First-principles data

Compound	Space group	Theory	Remark	Energy of formation [eV/atom]	lab value
CdHg4Zn3S8	P3m1, no. 156	WC	doubtful: it includes the strain energy of another functional's geometry	-0.4	-
Na2In2OSe3	C2, no. 5	BLYP	doubtful: it includes the strain energy of another functional's geometry	-1.0	-
LiGeP	R3m, no. 160	r²SCAN	-	-0.4	-
scheelite-type ErVO4	-	PBEsol	-	-2.9	-
CaMgGe	P4/nmm	PET-MAD-S 1.6 (machine-learned potential)	-	-0.6	-
Sc2Te2Se	Cc, no. 9	r²SCAN	-	-1.6	-
Mg3Hf2ZrNi6	Immm	r²SCAN	-	-0.3	-
SrAlSi	P4/nmm, no. 129	rSCAN	doubtful: it includes the strain energy of another functional's geometry	-0.3	-
Sc4Rh4Te3S	P-43m, no. 215	PBEsol	-	-1.1	-
As2OS2	P1	r²SCAN+D4	doubtful: it includes the strain energy of another functional's geometry	-0.5	-
Mo4ZnAlC2	P-6m2, no. 187	PET-MAD-S 1.6 (machine-learned potential)	-	-0.1	-
AuGaSSe	P63mc	r²SCAN+D3(BJ)	-	-0.1	-
Sn4Se3S5	Cm, no. 8	rVV10	-	-0.4	-
AgIrS2	R-3m, no. 166	r²SCAN	-	-0.4	-
NaAgZnSiTe4	I-4, no. 82	r²SCAN+D4	doubtful: it includes the strain energy of another functional's geometry	-0.4	-
Hf3ZrGeSi	C2, no. 5	HSE06	-	-0.8	-
YZr3N4	Cmmm, no. 65	revTPSS	-	-1.9	-
TiIr4Al3	I4/mmm	r²SCAN	-	-1.0	-
NaInRuH6	P312, no. 149	LDA	-	-0.2	-
Fe2O3	R-3c, no. 167	BLYP	doubtful: it includes the strain energy of another functional's geometry	-1.2	formation enthalpy -1.711 eV/atom (298 K)
La2Se3	Pnma, no. 62	PBEsol	-	-2.0	La2Se3 (I-43d): formation enthalpy -933.5 kJ/mol
Sn2ZrF8	C2/m, no. 12	LDA	doubtful: it includes the strain energy of another functional's geometry	-3.1	-
Ca4AlAs	P4/mmm, no. 123	BEEF-vdW	-	-0.5	-
Y2TeS	R3m	PET-OMat-S (machine-learned potential)	-	-1.7	-